First-principles data

a film of LaCuOSe(101) on CdP₂(100) was studied in r2SCAN+rVV10 with HSE06 band edges, where its barrier height for holes going from the film to the substrate equals 0.503 eV and its barrier height for electrons going from the substrate to the film equals 1.01 eV.